Computed values

Q: What does rev-vdW-DF2//r²SCAN+rVV10 give for the reaction O-AlMe2* + H2O2 → O-AlMe(OMe)* + H2O (oxidant's insertion; following O-H* + AlMe3 → O-AlMe2* + CH4; the grafted Al is bonded to one O and one OH of the surface) on α-cristobalite SiO$_2$(101) with a single-silanol density of 4.9 nm⁻² (A$_{cell}$ = 1.63 nm²) (remark: not checked against measurements)?
A: The reactant adsorption energy (negative if bound) is -0.82 eV, the overall reaction energy ΔE (isolated reactants → isolated products) is -4.17 eV, the ΔE (separated reactants → adsorbed products, before desorption) is -4.73 eV and the energy cost of releasing the product molecule from the surface into the gas phase is 0.56 eV.